Simulation summary

According to PBEsol, ScBSe₃(100) surface (space group No. 119) (3.6 Å film) has an ionisation energy of 5.13 eV. At the PBEsol level, SnGeTe₂(11-20) surface (space group No. 12) (6.5 Å film) (remark: doubtful: the cells may differ in a second way, such as a distortion that only some of them made, so their differences needn't come from the stated change) shows an E_surf of 0.49 J m⁻².